When the aqueous conversion of [Ni(C3H5NO2S)(H2O)3] (octahedral, triplet, ligand bound by 1 amine N, 1 carboxyl O and 1 thiol S) to [Ni(C3H5NO2S)(H2O)4] (octahedral, triplet, ligand bound by 1 amine N and 1 thiol S) (balanced by liquid water; ligand, in any protonation state: L-cysteinate) is calculated with LC-ωPBE-D3(BJ)/SMD//B3LYP-D4 with no outer waters (remark: not checked against measurements), the standard Gibbs energy change at 25 °C is 18.3 kJ/mol.
When the aqueous conversion of [Hf(OH)3(H2O)4]⁺ (pentagonal bipyramidal, singlet) to [Hf(OH)3(H2O)3]⁺ (octahedral, singlet) (balanced by liquid water) is calculated with ωB97M-V/SMD//B3LYP-D4 with no outer waters (remark: not checked against measurements), the standard Gibbs energy change at 25 °C is -18.3 kJ/mol.
We ran LC-ωPBE-D3(BJ)/SMD//B3LYP-D4 with no outer waters on the aqueous conversion of [Ni(C3H6NO3)(H2O)4]⁺ (octahedral, triplet, ligand bound by 1 amine N and 1 carboxyl O, protonated at alcohol O) to [Ni(C3H6NO3)(H2O)3]⁺ (octahedral, triplet, ligand bound by 1 alcohol OH, 1 amine N and 1 carboxyl O, protonated at coordinated alcohol O) (balanced by liquid water; ligand, in any protonation state: L-serinate) (remark: not checked against measurements) and found that its standard Gibbs energy change at 25 °C is -4.6 kJ/mol.
We ran PBE0-D3(BJ)/SMD//B3LYP-D4 with no outer waters on the aqueous conversion of [VO(H2O2)(O2)2]⁻ (roughly pentagonal pyramidal, singlet, ligand bound by 4 O and 1 OH, protonated at O and coordinated O) to [VO(HO2)2(O2)]⁻ (pentagonal pyramidal, singlet, ligand bound by 4 O and 1 OH, protonated at O and coordinated O) (balanced by liquid water; ligand, in any protonation state: peroxide) (remark: not checked against measurements) and found that its standard Gibbs energy change at 25 °C is -3.8 kJ/mol.
We ran ωB97M-V/SMD//B3LYP-D4 with no outer waters on the aqueous conversion of [Ga(C6H4NO2)(H2O)4]²⁺ (octahedral, singlet, ligand bound by 1 carboxyl O and 1 ring N) to [Ga(C6H5NO2)(OH)(H2O)4]²⁺ (octahedral, singlet, ligand bound by 1 carboxyl O, protonated at ring N) (balanced by liquid water; ligand, in any protonation state: picolinate) (remark: not checked against measurements) and found that its standard Gibbs energy change at 25 °C is 23.9 kJ/mol.
We ran ωB97M-V/SMD//B3LYP-D4 with no outer waters on the aqueous conversion of [HfCl(H2O)7]³⁺ (dodecahedral, singlet) to [HfCl(H2O)8]³⁺ (capped square antiprismatic, singlet) (H₂O(l) used to balance the equation) (remark: not checked against measurements) and found that its standard Gibbs energy change at 25 °C is 25.8 kJ/mol.
We ran PBE0-D3(BJ)/SMD//B3LYP-D4 with no outer waters on the aqueous conversion of [Co(C4H5O6)(H2O)4]⁺ (octahedral, quartet, ligand bound by 1 alcohol OH and 1 carboxyl O, protonated at alcohol O, carboxyl O and coordinated alcohol O) to [Co(C4H5O6)(H2O)5]⁺ (octahedral, quartet, ligand bound by 1 carboxyl O, protonated at alcohol O ×2 and carboxyl O) (balanced by liquid water; ligand, in any protonation state: L-tartrate) (remark: not checked against measurements) and found that its standard Gibbs energy change at 25 °C is 9.9 kJ/mol.
We ran ωB97M-V/SMD//B3LYP-D4 with 12 explicit outer waters and a learned potential's vibrations on the aqueous conversion of [TaF4(OH)2]⁻ (octahedral, singlet) to [TaOF4(H2O)]⁻ (octahedral, singlet) (H₂O(l) used to balance the equation) (remark: not checked against measurements; unsure by about 10 kJ/mol) and found that its standard Gibbs energy change at 25 °C is 13.0 kJ/mol.
When the aqueous conversion of [Cu(C2H7NO)2(H2O)2]²⁺ (octahedral, doublet, ligand bound by 2 alcohol OH and 2 amine N, protonated at coordinated alcohol O ×2) to [Cu(C2H7NO)2(H2O)]²⁺ (square pyramidal, doublet, ligand bound by 2 alcohol OH and 2 amine N, protonated at coordinated alcohol O ×2) (balanced by liquid water; ligand, in any protonation state: ethanolamine) is calculated with r2SCAN-D4/SMD//B3LYP-D4 with no outer waters (remark: not checked against measurements), the standard Gibbs energy change at 25 °C is 2.0 kJ/mol.
When the aqueous conversion of [Zn(C2H3O2)2(H2O)4] (octahedral, singlet, ligand bound by 2 carboxyl O) to [Zn(C2H3O2)2(H2O)2] (octahedral, singlet, ligand bound by 4 carboxyl O) (balanced by liquid water; ligand, in any protonation state: acetate) is calculated with PBE0-D3(BJ)/SMD//B3LYP-D4 with no outer waters (remark: not checked against measurements), the standard Gibbs energy change at 25 °C is -6.9 kJ/mol.
We ran ωB97M-V/SMD//B3LYP-D4 with no outer waters on the aqueous conversion of [Zn(C2H3O2)2(H2O)4] (octahedral, singlet, ligand bound by 2 carboxyl O) to [Zn(C2H3O2)2(H2O)3] (octahedral, singlet, ligand bound by 3 carboxyl O) (balanced by liquid water; ligand, in any protonation state: acetate) (remark: not checked against measurements) and found that its standard Gibbs energy change at 25 °C is -8.1 kJ/mol.
We ran r2SCAN-D4/SMD//B3LYP-D4 with no outer waters on the aqueous conversion of [MoO2(C7H5O3)(OH)(H2O)] (distorted octahedral, singlet, ligand bound by 1 carboxyl O and 1 phenolic O, protonated at carboxyl O) to [MoO2(C7H5O3)(OH)] (trigonal bipyramidal, singlet, ligand bound by 1 carboxyl O and 1 phenolic O, protonated at carboxyl O) (balanced by liquid water; ligand, in any protonation state: salicylate) (remark: not checked against measurements) and found that its standard Gibbs energy change at 25 °C is 7.4 kJ/mol.
When the aqueous conversion of [FeF3(H2O)2]⁻ (trigonal bipyramidal, quintet) to [FeF3(H2O)3]⁻ (octahedral, quintet) (H₂O(l) used to balance the equation) is calculated with LC-ωPBE-D3(BJ)/SMD//B3LYP-D4 with no outer waters (remark: not checked against measurements), the standard Gibbs energy change at 25 °C is 25.8 kJ/mol.
When the aqueous conversion of [VO(C2H5NO2)(OH)2(H2O)2]⁺ (distorted octahedral, singlet, ligand bound by 1 carboxyl O, protonated at amine N) to [VO2(C2H5NO2)(H2O)2]⁺ (trigonal bipyramidal, singlet, ligand bound by 1 carboxyl O, protonated at amine N) (balanced by liquid water; ligand, in any protonation state: glycinate) is calculated with PBE0-D3(BJ)/SMD//B3LYP-D4 with no outer waters (remark: not checked against measurements), the standard Gibbs energy change at 25 °C is -12.6 kJ/mol.
We ran r2SCAN-D4/SMD//B3LYP-D4 with no outer waters on the aqueous conversion of [Mg(HO2)(OH)(H2O)3] (trigonal bipyramidal, singlet, ligand bound by 1 O, protonated at O) to [Mg(HO2)(OH)(H2O)2] (trigonal bipyramidal, singlet, ligand bound by 1 O and 1 OH, protonated at coordinated O) (balanced by liquid water; ligand, in any protonation state: peroxide) (remark: not checked against measurements) and found that its standard Gibbs energy change at 25 °C is 4.2 kJ/mol.
When the aqueous conversion of [Sn(C5H7O2)(H2O)2]⁺ (distorted seesaw, singlet, ligand bound by 2 carbonyl O) to [Sn(C5H7O2)(H2O)]⁺ (trigonal pyramidal, singlet, ligand bound by 2 carbonyl O) (balanced by liquid water; ligand, in any protonation state: acetylacetonate) is calculated with ωB97M-V/SMD//B3LYP-D4 with no outer waters (remark: not checked against measurements), the standard Gibbs energy change at 25 °C is 4.5 kJ/mol.
When the aqueous conversion of [Ru(C4H13N3)(H2O)3]³⁺ (octahedral, doublet, ligand bound by 3 amine N) to [Ru(C4H14N3)(OH)(H2O)3]³⁺ (octahedral, doublet, ligand bound by 2 amine N, protonated at amine N) (balanced by liquid water; ligand, in any protonation state: diethylenetriamine) is calculated with LC-ωPBE-D3(BJ)/SMD//B3LYP-D4 with no outer waters (remark: not checked against measurements), the standard Gibbs energy change at 25 °C is 21.7 kJ/mol.
When the aqueous conversion of [Ta(C2H3O2)(OH)5]⁻ (octahedral, singlet, ligand bound by 1 carboxyl O) to [Ta(C2H3O2)(OH)5]⁻ (pentagonal bipyramidal, singlet, ligand bound by 2 carboxyl O) (ligand, in any protonation state: acetate) is calculated with r2SCAN-D4/SMD//B3LYP-D4 with no outer waters (remark: not checked against measurements), the standard Gibbs energy change at 25 °C is 4.6 kJ/mol.
When the aqueous conversion of [MoO2(C3H4O3)(OH)(H2O)]⁻ (distorted octahedral, singlet, ligand bound by 1 alcohol O and 1 carboxyl O) to [MoO2(C3H4O3)(OH)]⁻ (trigonal bipyramidal, singlet, ligand bound by 1 alcohol O and 1 carboxyl O) (balanced by liquid water; ligand, in any protonation state: L-lactate) is calculated with r2SCAN-D4/SMD//B3LYP-D4 with no outer waters (remark: not checked against measurements), the standard Gibbs energy change at 25 °C is 0.6 kJ/mol.
When the aqueous conversion of [WO3(H3SiO4)]⁻ (tetrahedral, singlet, ligand bound by 1 O, protonated at O ×3) to [WO2(H3SiO4)(OH)2(H2O)]⁻ (octahedral, singlet, ligand bound by 1 O, protonated at O ×3) (balanced by liquid water; ligand, in any protonation state: silicate) is calculated with LC-ωPBE-D3(BJ)/SMD//B3LYP-D4 with no outer waters (remark: not checked against measurements), the standard Gibbs energy change at 25 °C is 27.0 kJ/mol.
We ran r2SCAN-D4/SMD//B3LYP-D4 with no outer waters on the aqueous conversion of [Ge(C6H4O2)(OH)2(H2O)] (trigonal bipyramidal, singlet, ligand bound by 2 phenolic O) to [Ge(C6H5O2)(OH)3] (tetrahedral, singlet, ligand bound by 1 phenolic O, protonated at phenolic O) (balanced by liquid water; ligand, in any protonation state: catecholate) (remark: not checked against measurements) and found that its standard Gibbs energy change at 25 °C is 12.2 kJ/mol.
When the aqueous conversion of [Ni(C2H7NO)(H2O)4]²⁺ (octahedral, triplet, ligand bound by 1 alcohol OH and 1 amine N, protonated at coordinated alcohol O) to [Ni(C2H7NO)(H2O)5]²⁺ (octahedral, triplet, ligand bound by 1 amine N, protonated at alcohol O) (balanced by liquid water; ligand, in any protonation state: ethanolamine) is calculated with PBE0-D3(BJ)/SMD//B3LYP-D4 with no outer waters (remark: not checked against measurements), the standard Gibbs energy change at 25 °C is 17.4 kJ/mol.
We ran PBE0-D3(BJ)/SMD//B3LYP-D4 with no outer waters on the aqueous conversion of [Zn(SO4)(OH)(H2O)4]⁻ (octahedral, singlet, ligand bound by 1 sulfuryl O) to [Zn(SO4)(OH)(H2O)3]⁻ (trigonal bipyramidal, singlet, ligand bound by 1 sulfuryl O) (balanced by liquid water; ligand, in any protonation state: sulfate) (remark: not checked against measurements) and found that its standard Gibbs energy change at 25 °C is -13.8 kJ/mol.
We ran LC-ωPBE-D3(BJ)/SMD//B3LYP-D4 with no outer waters on the aqueous conversion of [Bi(H2PO4)(OH)(H2O)4]⁺ (pentagonal pyramidal, singlet, ligand bound by 1 phosphoryl O, protonated at phosphoryl O ×2) to [Bi(HPO4)(H2O)4]⁺ (octahedral, singlet, ligand bound by 2 phosphoryl O, protonated at phosphoryl O) (balanced by liquid water; ligand, in any protonation state: phosphate) (remark: not checked against measurements) and found that its standard Gibbs energy change at 25 °C is 9.8 kJ/mol.
When the aqueous conversion of [Sn(HO2)(OH)4(H2O)]⁻ (octahedral, singlet, ligand bound by 1 O, protonated at O) to [Sn(H2O2)(OH)5]⁻ (octahedral, singlet, ligand bound by 1 OH, protonated at O and coordinated O) (balanced by liquid water; ligand, in any protonation state: peroxide) is calculated with r2SCAN-D4/SMD//B3LYP-D4 with no outer waters (remark: not checked against measurements), the standard Gibbs energy change at 25 °C is 10.4 kJ/mol.
When the aqueous conversion of [Co(OH)4(H2O)2]⁻ (octahedral, singlet) to [Co(OH)4]⁻ (tetrahedral, quintet) (H₂O(l) used to balance the equation) is calculated with LC-ωPBE-D3(BJ)/SMD//B3LYP-D4 with no outer waters (remark: not checked against measurements), the standard Gibbs energy change at 25 °C is -61.4 kJ/mol.
When the aqueous conversion of [MoOF(OH)4]²⁻ (distorted octahedral, doublet) to [MoO2F(OH)2]²⁻ (trigonal bipyramidal, doublet) (H₂O(l) used to balance the equation) is calculated with LC-ωPBE-D3(BJ)/SMD//B3LYP-D4 with no outer waters (remark: not checked against measurements), the standard Gibbs energy change at 25 °C is -0.1 kJ/mol.
When the aqueous conversion of [YF5(H2O)]²⁻ (octahedral, singlet) to [YF5(H2O)2]²⁻ (capped trigonal prismatic, singlet) (H₂O(l) used to balance the equation) is calculated with ωB97M-V/SMD//B3LYP-D4 with 12 explicit outer waters and a learned potential's vibrations (remark: not checked against measurements; unsure by about 10 kJ/mol), the standard Gibbs energy change at 25 °C is 26.0 kJ/mol.
We ran r2SCAN-D4/SMD//B3LYP-D4 with no outer waters on the aqueous conversion of [Ga(C2HO4)(H2O)5]²⁺ (octahedral, singlet, ligand bound by 1 carboxyl O, protonated at carboxyl O) to [Ga(C2HO4)(H2O)4]²⁺ (octahedral, singlet, ligand bound by 2 carboxyl O, protonated at carboxyl O) (balanced by liquid water; ligand, in any protonation state: oxalate) (remark: not checked against measurements) and found that its standard Gibbs energy change at 25 °C is 3.1 kJ/mol.
When the aqueous conversion of [Ca(C2H4NO2)(H2O)5]⁺ (pentagonal bipyramidal, singlet, ligand bound by 2 carboxyl O) to [Ca(C2H4NO2)(H2O)7]⁺ (square antiprismatic, singlet, ligand bound by 1 carboxyl O) (balanced by liquid water; ligand, in any protonation state: glycinate) is calculated with ωB97M-V/SMD//B3LYP-D4 with 12 explicit outer waters and a learned potential's vibrations (remark: not checked against measurements; unsure by about 10 kJ/mol), the standard Gibbs energy change at 25 °C is 7.0 kJ/mol.
We ran r2SCAN-D4/SMD//B3LYP-D4 with no outer waters on the aqueous conversion of [Sc(C2H5NO2)(OH)(H2O)4]²⁺ (pentagonal bipyramidal, singlet, ligand bound by 2 carboxyl O, protonated at amine N) to [Sc(C2H4NO2)(H2O)5]²⁺ (capped trigonal prismatic, singlet, ligand bound by 1 amine N and 1 carboxyl O) (balanced by liquid water; ligand, in any protonation state: glycinate) (remark: not checked against measurements) and found that its standard Gibbs energy change at 25 °C is 14.2 kJ/mol.
When the aqueous conversion of [Zn(C3H3NS)(H2O)5]²⁺ (octahedral, singlet, ligand bound by 1 ring N) to [Zn(C3H3NS)(H2O)4]²⁺ (trigonal bipyramidal, singlet, ligand bound by 1 ring N) (balanced by liquid water; ligand, in any protonation state: thiazole) is calculated with ωB97M-V/SMD//B3LYP-D4 with no outer waters (remark: not checked against measurements), the standard Gibbs energy change at 25 °C is 11.4 kJ/mol.